We ran DFT-r2SCAN on orthorhombic PbTiB [Cmmm] and found that its net magnetic moment is 0.0 μB per atom.
When orthorhombic PdGe₂ [Pnnm] is calculated with DFT-r2SCAN, the volume is 18 Å³ per atom.
We ran BEEF-vdW, on RPBE's structures on the (100) surface of BiPtTe [Pca21] (slab: large) and found that its adsorption energy of H by BEEF-vdW is -0.22 eV, its adsorption energy of CO by BEEF-vdW is -0.66 eV and its adsorption energy of H less that of CO by BEEF-vdW is 0.44 eV.
We ran DFT-r2SCAN on a (100) slab of cubic V₂₆Zr [Im-3m] and found that its surface energy is 2.3 J/m².
We ran r2SCAN+rVV10 on RuP4O11 [P-1] and found that its shear modulus is 34 GPa and its Young's modulus is 78 GPa.
We ran r2SCAN+rVV10 on the (11-1) surface of CsAgHfTe3 [P21/m] and found that its surface energy is 0.4 J/m².
We ran DFT-r2SCAN on monoclinic LuSiBO₅ [P2₁/c] and found that its bulk modulus is 163 GPa.
When CuAu-ordered AlGaAs₂ [P-4m2] is calculated with the study of doping limits (r2SCAN, against HSE06's band edges), the n-type doping limit below the conduction-band bottom is -0.28 eV and the p-type doping limit above the valence-band top is -0.49 eV.
When orthorhombic Al₆Au₃CuPd₆Ni₂ [Amm2] is calculated with DFT-r2SCAN, the shear modulus is 48 GPa and the Young's modulus is 132 GPa.
When Li11AuZr4Nb4Te8O48 [P1] is calculated with r2SCANh, the net magnetic moment is 0.0 μB per atom.
When a (20-1) slab of monoclinic Be₃Zn₂Te₅ [P2₁] is calculated with DFT-r2SCAN, the surface energy is 0.3 J/m².
When monoclinic SnGe₂Si₂ [C2/m] is calculated with r2SCAN+rVV10, the bulk modulus is 73 GPa.